First-principles data

1. Mo (space group Im-3m), randomly placed interstitial B atoms, 3.0 per 100 lattice sites: PBEsol typical nearest-neighbour B–B separation 4.95 Å, typical d$_{NN}$(B→Mo) 2.00 Å, typical nearest-neighbour Mo–Mo separation 2.67 Å
2. tantalum (space group Im-3m), B atoms dispersed at random in the lattice interstices, concentration of 6.0 per 100 host sites: PBEsol typical nearest-neighbour B–B separation 4.16 Å, typical d$_{NN}$(B→Ta) 2.10 Å, typical nearest-neighbour Ta–Ta separation 2.76 Å